CaLa2CrO6 (R-3)
functional: PBEsol
net moment: 0.20 μB per atom

Ni3SeO5 (R3, No. 146)
functional: PBEsol+U+SOC
net moment: 0.67 μB per atom

Co2Lu (I4_1/amd, No. 141)
functional: PBEsol
remark: doubtful
net moment: 0.60 μB per atom

Zn2MnBa2As2O2 (I4/mmm, No. 139), -0.5% biaxial strain in the (001) plane
functional: HSE06
net moment: 0.55 μB per atom

InFeF6 (P-1), -1% uniaxial strain along [11-20]
functional: PBEsol0
net moment: 0.00 μB per atom

GdYIr3Ga (R3m), at 8 GPa
functional: PBEsol+U
net moment: 1.19 μB per atom

RuMn2Si (F-43m, No. 216)
functional: HISS
net moment: 2.01 μB per atom

PdPt2Ni (P4/mmm, No. 123)
functional: HSE06
net moment: 0.53 μB per atom

IrMnMoSi (Imm2, No. 44)
functional: PBEsol
net moment: 0.54 μB per atom

WMn2Pt (P4/mmm), +1.6% uniaxial strain along [110], other dimensions held
functional: LDA
net moment: 0.38 μB per atom

FeB-type MnB
functional: HSE06
net moment: 1.55 μB per atom
expt.: saturation moment per atom = 0.96 μB (extrapolated to 0 K)

Rh4Cr (I4/m, No. 87)
functional: rMS-RPBEl
net moment: 0.37 μB per atom